Calculated properties

amorphous oxide with a metal composition of In:Ga:Zn = 2:3:1, O atom (of a hydroxyl; neighbours Ga at 2.01 Å (which has 5 O), In at 2.18 Å (6 O), In at 2.38 Å (6 O); H at 0.972 Å; 0.97 Å from the defect) at interstitial H (charge +1; as a hydroxyl; nearest metals Ga at 2.5 Å, In at 2.6 Å, In at 2.8 Å, In at 2.8 Å and In at 3.1 Å), 1 eV broadening applied, energy calibrant: measured ZnO peak; LAK with a full core hole on r2SCAN geometries (remark: not checked against measurements; a learned potential made the glass); O K-edge absorption cross section at the 1st of 2 peaks: 1.59 Mb; O K-edge XAS peak cross-section (peak 2 of 2): 0.86 Mb
amorphous indium zinc oxide with an atomic In:Zn ratio of 1:2, Zn atom (bonded to 4 O; 2.74 Å from the defect) at an O vacancy (charge 0; the missing O was bonded to 2 In and 2 Zn; nearest metals Zn at 1.7 Å, In at 2.1 Å, In at 2.1 Å, Zn at 2.7 Å and Zn at 3.3 Å); r²SCAN (remark: such values missed their lab check; a learned potential made the glass; it may ionize in a larger cell); zinc-67 quadrupolar coupling C_Q: 26.3 MHz; EFG tensor asymmetry: 0.24